Calculated properties

compound, space group, case, theory, γ_surf [J/m2]
Hf₂NbIn, "Cmcm, no. 63", (221) face, r2SCAN+rVV10, 2.08
La₂MgO₄, "Cmce, no. 64", (100) face, r2SCAN meta-GGA, 1.06
RbCd₄Bi₃, "P4/mmm, no. 123", (001) face, r2SCAN meta-GGA, 0.18
Hg₂ZnSe₃, "Imm2, no. 44", (001) face, r2SCAN+rVV10, 0.39
Th₂Au₃Al₄Si₂, "Cmmm, no. 65", (110) face, r2SCAN meta-GGA, 1.41
BaCuInF₇, "C2/c, no. 15", (110) face, r2SCAN meta-GGA, 0.56
Ga4SiSb2Te, I-42m, (110) surface, r2SCAN+rVV10, 0.74
ScNb₂B₆, "P6/mmm, no. 191", (101̄1) face, r2SCAN meta-GGA, 2.99